[hybrid DFT (HSE06)] Ti3TaO8 (P2), (001) surface, ending in 2 O over Ta, from the bulk band edges: E_vac − E_CBM = 3.16 eV
[DFT (r2SCAN)] L21 Au2HfIn(111) surface, terminated by a half layer of In over Au: E_surf = 0.94 J/m^2